formula & symmetry & system & theory & specific surface energy [J/m2] \\
\hline
KGdPdO$_3$ (100) surface & C2/m, No. 12 & top layer O, then GdO & r²SCAN & 0.75 \\
La$_6$WO$_{12}$ (0001) surface & R$\bar{3}$, No. 148 & top layer 3 O, then 3 O and 3 La & r²SCAN & 0.70 \\
Cu$_2$CdGeSe$_2$S$_2$ (001) surface & C2, No. 5 & top layer half a layer of Cd, then Se & r²SCAN & 0.52 \\
LaTaON$_2$ (110) surface & Fmmm, No. 69 & top layer ON, then La$_2$Ta$_2$N$_2$ & r²SCAN & 1.31 \\
SrPb & Cmcm & (001) surface, ending in SrPb over SrPb & r²SCAN & 0.54 \\
MgPtNbO6 & P42nm & (100) surface, ending in 3 O over MgPtNb & r²SCAN & 1.28 \\
Y2Ir3Al & R-3m & (01-12) surface, ending in half a plane of IrAl over Y & r²SCAN & 1.76 \\
VAu$_2$ (110) surface & Immm, No. 71 & top layer VAu$_2$, then VAu$_2$ & r²SCAN & 1.19 \\